DFT results

| Formula | System | Method | Remark | Result |
|---|---|---|---|---|
| interstitial H near the interface of SiO2 on relaxed Si0.75Ge0.25(001) | 8.6 Å into the Si0.75Ge0.25 from interface 1, bonded to 2 Si at charge +1, bonded to 1 Si at charge -1 | TASK | one site in one model; a metastable level in HSE06; its depth differs with its charge; the same calculation in HSE06 missed its lab check | thermodynamic charge transition level ε(0/-1) referenced to the Si0.75Ge0.25 valence band maximum 0.20 eV |
| Cu on Si's site near the interface of pseudomorphic Si0.75Ge0.25 on Si(001) | 2.0 Å into the Si0.75Ge0.25 from interface 1, at a site bonded to 4 Si | HSE06 | one site in one model | thermodynamic charge transition level ε(0/-1) referenced to the Si0.75Ge0.25 valence band maximum 0.22 eV; trap depth below the Si0.75Ge0.25 conduction band edge, 0/-1 transition 0.69 eV; energy of the 0/-1 charge transition level above the valence-band maximum of silicon 0.48 eV; EC − Et (0/-1, Si) 0.65 eV; thermodynamic charge transition level ε(-1/-2) referenced to the Si0.75Ge0.25 valence band maximum 0.72 eV; trap depth below the Si0.75Ge0.25 conduction band edge, -1/-2 transition 0.19 eV |